{"compound": "hexagonal Ti4AgSiN2", "space_group": "#187", "method": "DFT (PBEsol)", "heat of formation [eV per atom]": -1.21}
{"compound": "trigonal W2MoSnC4", "space_group": "#156", "method": "hybrid DFT (HSE06)", "heat of formation [eV per atom]": 0.60}
{"compound": "orthorhombic Nb3Mo3CuAl", "space_group": "#25", "method": "PET-OMat-S (machine-learned potential)", "heat of formation [eV per atom]": -0.02}
{"compound": "InGa2AlAs4", "space_group": "C2/m", "method": "DFT (PBEsol)", "heat of formation [eV per atom]": -0.05}
{"compound": "hexagonal Ru5Ir", "space_group": "#189", "method": "DFT (LDA)", "heat of formation [eV per atom]": -0.04}
{"compound": "AlScO3", "space_group": "P21/m", "method": "DFT (PBEsol)", "heat of formation [eV per atom]": -3.26}
{"compound": "orthorhombic Sc4Sb3Se", "space_group": "#65", "method": "DFT (PBEsol)", "heat of formation [eV per atom]": -1.16}
{"compound": "rhombohedral ordered Si1.5Ge1.5N4", "space_group": "#166", "method": "r²SCAN+D3(BJ)-ATM", "heat of formation [eV per atom]": -0.66}
{"compound": "cubic ordered Mg0.25Zn0.75O", "space_group": "#215", "method": "DFT (r2SCAN)", "heat of formation [eV per atom]": -1.93}
{"compound": "Li2CaCl2Br2", "space_group": "Cmmm", "method": "PET-MAD-S 1.6 (machine-learned potential)", "heat of formation [eV per atom]": -2.18}
{"compound": "tetragonal LaAu2Si2", "space_group": "#139", "method": "RPA@r²SCAN", "heat of formation [eV per atom]": -0.61}
{"compound": "monoclinic Sc4Zr3TiIn4", "space_group": "#12", "method": "DFT (PBEsol)", "heat of formation [eV per atom]": -0.33}
{"compound": "rhombohedral Hf2Ta3Rh", "space_group": "#166", "method": "LAK", "remark": "doubtful: it includes the strain energy of another functional's geometry", "heat of formation [eV per atom]": -0.29}
{"compound": "tetragonal Zr6Zn2AlIn3", "space_group": "#107", "method": "DFT (r2SCAN)", "heat of formation [eV per atom]": -0.39}
{"compound": "LiCuSc2Se4", "space_group": "I-42m", "method": "hybrid DFT (HSE06)", "heat of formation [eV per atom]": -1.40}
{"compound": "ZrAuCu", "space_group": "P-6m2", "method": "DFT (r2SCAN)", "heat of formation [eV per atom]": -0.40}